Q: What does DFT-r2SCAN give for a Zn atom (bonded to 4 O; 3.24 Å from the defect) at interstitial H (charge -1; as a hydroxyl; nearest metals Zn at 2.5 Å, Ga at 2.6 Å, Zn at 2.6 Å, Ga at 2.8 Å and In at 2.8 Å) in amorphous InGaZnO4 (cooled at 270 K/ps) (remark: not checked against measurements; a learned potential made the glass; it may ionize in a larger cell; metals trap two of the electrons, and in HSE06 such forms are almost never as stable as charge +1; without the cell's charged background, about 0.2 eV higher per unit of positive charge; with the core hole its sign may differ)?
A: The initial-state Zn 1s core-level binding energy shift relative to the Zn average in the defect-free film is -0.25 eV and the initial-state Zn 1s core-level binding energy shift relative to the same atom in the defect-free structure is -0.13 eV.

Task: estimate the DFT-r2SCAN result for a Zn atom (neighbours O at 2.00, 2.00, 2.04, 2.13 and 2.31 Å; nearest metal Ga at 2.92 Å) in a-InGaZnO (In:Ga:Zn = 1:3:2) (quenched structure 1, no defects) (remark: not checked against measurements; a learned potential made the glass).
Answer: initial-state Zn 1s core-level binding energy shift relative to the Zn average in the defect-free film -0.06 eV

Q: What does DFT-r2SCAN give for a Zn atom (bonded to 4 O; 2.54 Å from the defect) at interstitial H (charge -1; as a hydroxyl; nearest metals Zn at 2.3 Å, Zn at 2.4 Å, Zn at 2.5 Å, Zn at 2.7 Å and Zn at 2.9 Å) in amorphous In-Zn oxide (In:Zn = 1:3) (remark: not checked against measurements; a learned potential made the glass; it may ionize in a larger cell; metals trap two of the electrons, and in HSE06 such forms are almost never as stable as charge +1; includes a lasting rearrangement of the glass; without the cell's charged background, about 0.2 eV higher per unit of positive charge; with the core hole its sign may differ)?
A: The initial-state Zn 1s core-level binding energy shift relative to the Zn average in the defect-free film is 0.03 eV and the initial-state Zn 1s core-level binding energy shift relative to the same atom in the defect-free structure is 0.16 eV.

Q: What does DFT-r2SCAN give for a Zn atom (bonded to 4 O; 3.69 Å from the defect) at an O vacancy (charge +2; the missing O was bonded to 1 In, 2 Ga and 1 Zn; nearest metals Zn at 2.3 Å, In at 2.6 Å, Ga at 2.8 Å, Ga at 2.9 Å and Ga at 3.1 Å) in a-InGaZnO (In:Ga:Zn = 1:3:6) (remark: not checked against measurements; a learned potential made the glass; without the cell's charged background, about 0.2 eV higher per unit of positive charge; with the core hole its sign may differ)?
A: The initial-state Zn 1s core-level binding energy shift relative to the Zn average in the defect-free film is 0.17 eV and the initial-state Zn 1s core-level binding energy shift relative to the same atom in the defect-free structure is -0.30 eV.

Q: What does DFT-r2SCAN give for a Zn atom (bonded to 4 O; 3.64 Å from the defect) at an O vacancy holding one H (charge +1; as H on metal; the missing O was bonded to 3 In and 1 Zn; nearest metals Zn at 1.9 Å, In at 2.2 Å, In at 2.3 Å, In at 2.7 Å and Zn at 3.6 Å) in a-InGaZnO (In:Ga:Zn = 1:1:2) (remark: not checked against measurements; a learned potential made the glass; includes a lasting rearrangement of the glass; without the cell's charged background, about 0.2 eV higher per unit of positive charge; with the core hole its sign may differ)?
A: The initial-state Zn 1s core-level binding energy shift relative to the Zn average in the defect-free film is 0.88 eV and the initial-state Zn 1s core-level binding energy shift relative to the same atom in the defect-free structure is 0.09 eV.

Task: estimate the DFT-r2SCAN result for a Zn atom (bonded to 4 O; 2.37 Å from the defect) at an O vacancy (charge 0; the missing O was bonded to 4 Zn; nearest metals Zn at 1.5 Å, Zn at 1.6 Å, Zn at 2.3 Å, Zn at 2.4 Å and Zn at 3.6 Å) in amorphous oxide of Ga and Zn in the atomic ratio 1:5 (remark: not checked against measurements; a learned potential made the glass; with the core hole its sign may differ).
Answer: initial-state Zn 1s core-level binding energy shift relative to the Zn average in the defect-free film 0.15 eV and initial-state Zn 1s core-level binding energy shift relative to the same atom in the defect-free structure -0.08 eV

Q: What does DFT-r2SCAN give for a Zn atom (neighbours O at 1.95, 1.96 and 2.00 Å; H at 1.58 Å; nearest metal Zn at 2.81 Å; 1.58 Å from the defect) at an O vacancy holding one H (charge -1; as H on metal; the missing O was bonded to 4 Zn; nearest metals Zn at 1.5 Å, Zn at 1.7 Å, In at 2.1 Å, Zn at 2.7 Å and Zn at 3.3 Å) in a-InGaZnO (In:Ga:Zn = 1:1:4) (remark: not checked against measurements; a learned potential made the glass; it may ionize in a larger cell; metals trap two of the electrons, and in HSE06 such forms are almost never as stable as charge +1; without the cell's charged background, about 0.2 eV higher per unit of positive charge; with the core hole its sign may differ)?
A: The initial-state Zn 1s core-level binding energy shift relative to the Zn average in the defect-free film is 0.31 eV and the initial-state Zn 1s core-level binding energy shift relative to the same atom in the defect-free structure is 0.46 eV.

Q: What does DFT-r2SCAN give for a Zn atom (bonded to 3 O; to 4 O without the defect; 3.98 Å from the defect) at interstitial H (charge -1; as H on metal; nearest metals Ga at 1.8 Å, In at 1.8 Å, Zn at 2.5 Å, In at 2.8 Å and Ga at 2.8 Å) in a-InGaZnO (In:Ga:Zn = 4:2:3) (remark: not checked against measurements; a learned potential made the glass; usually not the lowest form at this charge; without the cell's charged background, about 0.2 eV higher per unit of positive charge; with the core hole its sign may differ)?
A: The initial-state Zn 1s core-level binding energy shift relative to the Zn average in the defect-free film is 0.53 eV and the initial-state Zn 1s core-level binding energy shift relative to the same atom in the defect-free structure is 0.22 eV.

Q: What does DFT-r2SCAN give for a Zn atom (bonded to 4 O; 3.47 Å from the defect) at an O vacancy holding two H (charge +2; as one H on metal and a hydroxyl; the missing O was bonded to 2 In and 2 Zn; nearest metals In at 2.2 Å, In at 2.6 Å, Zn at 2.7 Å, Zn at 3.0 Å and In at 3.8 Å) in a-InGaZnO (In:Ga:Zn = 2:1:2) (remark: not checked against measurements; a learned potential made the glass; the structure isn't a minimum in HSE06; without the cell's charged background, about 0.2 eV higher per unit of positive charge; with the core hole its sign may differ)?
A: The initial-state Zn 1s core-level binding energy shift relative to the Zn average in the defect-free film is -0.36 eV and the initial-state Zn 1s core-level binding energy shift relative to the same atom in the defect-free structure is 0.19 eV.